First-principles data

Crystal, Symmetry, System, Functional, Remark, Result
orthorhombic GaTi2(001) surface, "Cmcm, orthorhombic", 4.5 Å thick, hybrid DFT (HSE06), doubtful: it includes the strain energy of another functional's geometry, surface formation energy 2.1 J m⁻²
LiCuNb2Se6, R3, -, OFR2, doubtful: it includes the strain energy of another functional's geometry, E_form -0.7 eV/atom
tetragonal AgZnCuY3, "I4/mmm, tetragonal", -, hybrid DFT (HSE06), -, DOS within ~0.4 eV of EF 0.598 states/eV per atom; maximum phonon frequency at Γ (simulation cell) 156.5 cm-1
tetragonal Ni2TiSc, "P4/mmm, tetragonal", -, DFT-PBEsol, -, K0 137 GPa
monoclinic ordered Sn1.5Si0.5GeN4, "Cm, monoclinic", -, evGW0@r2SCAN, -, computed Eg 2.0 eV
orthorhombic Ga4Mo3, "Immm, orthorhombic", -, optPBE-vdW, -, DOS within ~0.4 eV of EF 0.583 states/eV per atom
tetragonal PdV, "P4/nmm, tetragonal", -, MEAM (force field), doubtful: it relaxed to a cell whose proportions differ from the given one's by over 8%; without LO-TO splitting, maximum zone-center phonon frequency (no LO-TO splitting) 251 cm-1
monoclinic AsNbO4, "P21, monoclinic", "neutral As self-interstitial, 24-atom simulation cell", GW (G0W0 from r2SCAN), -, computed widest band gap in the vicinity of the Fermi level 2.038 eV; computed electronic gap between occupied and empty levels 2.038 eV